Within PBE+D3(BJ), ordered GaTe0.25Se0.25S0.5 (#156) ((0001) plane strained biaxially by -3.6%, remaining dimensions unchanged) is found to have a direction-averaged in-plane stress σip (positive for tension) of -5.090 GPa.
Within PBEsol, stannite-type SnCdCu2Se4 ((001)-plane biaxial strain: -0.5%) (remark: doubtful) is found to have a direction-averaged in-plane stress σip (positive for tension) of -0.234 GPa.
TiSiO4 (#5) ((001) plane strained biaxially by +1.5%, remaining dimensions unchanged) was studied in PBEsol, where its direction-averaged in-plane stress σip (positive for tension) equals 3.681 GPa.
Sn4Cu (#68) ((010) plane strained biaxially by +3%, remaining dimensions unchanged) was studied in PBEsol (remark: doubtful: the k-mesh, or the interpolation on it, may be too coarse), where its direction-averaged in-plane stress σip (positive for tension) equals 3.672 GPa.
HfSi3O8 (P2) (+1.5% biaxial strain in the (001) plane) was studied in PBE, where its direction-averaged in-plane stress σip (positive for tension) equals 7.086 GPa.
Within rev-vdW-DF2, ordered W0.25Mo0.75Te2 (#25) ((010)-plane biaxial strain: +1.6%) is found to have a direction-averaged in-plane stress σip (positive for tension) of 2.286 GPa.
Within PBE, TlTe (#140) ((100)-plane biaxial strain: -2%) is found to have a direction-averaged in-plane stress σip (positive for tension) of -0.924 GPa.
SiO2 (#5) ((001)-plane biaxial strain: +2%) was studied in PBE, where its direction-averaged in-plane stress σip (positive for tension) equals 2.417 GPa.
Cr4ZnCuO8 (#119) ((100) plane strained biaxially by +3.6%, remaining dimensions unchanged) was studied in PBEsol (remark: doubtful), where its direction-averaged in-plane stress σip (positive for tension) equals 12.95 GPa.
In2Ni3Cu (#187) ((0001)-plane biaxial strain: -0.5%) was studied in PBEsol (remark: doubtful), where its direction-averaged in-plane stress σip (positive for tension) equals -1.387 GPa.
ordered Ge0.5Si0.5O2 (#4) ((001)-plane biaxial strain: +3%) was studied in LDA, where its direction-averaged in-plane stress σip (positive for tension) equals 1.231 GPa.
monoclinic HfO2 (P21/c) (+1.5% biaxial strain in the (001) plane, other dimensions held) was studied in PBE, where its direction-averaged in-plane stress σip (positive for tension) equals 7.318 GPa.
Within PBE, InLiTe2 (#160) ((0001) plane strained biaxially by +2%, remaining dimensions unchanged) is found to have a direction-averaged in-plane stress σip (positive for tension) of 1.176 GPa.
ordered SnSe0.75S0.25 (#221) ((111)-plane biaxial strain: +2.4%) was studied in PBE, where its direction-averaged in-plane stress σip (positive for tension) equals 1.773 GPa.
Within PBEsol, orthorhombic SnAg3 ((001)-plane biaxial strain: -1.2%) is found to have a direction-averaged in-plane stress σip (positive for tension) of -1.478 GPa.
NiCoFe2 (#123) ((001)-plane biaxial strain: +1%) was studied in PW91 (remark: doubtful), where its direction-averaged in-plane stress σip (positive for tension) equals -0.453 GPa.